Simulation summary

Calculations on Ni5Cu3In4 (P3m1) (on the lattice of Ni5Ag3In4) with GGA-PBEsol yield a DOS within ~0.4 eV of EF of 0.647 states/eV per atom.